Simulation summary

Task: estimate the DFT-HSE06 result for Cs5UO6 (C2/m).
Answer: calculated direct gap E_g^dir 0.86 eV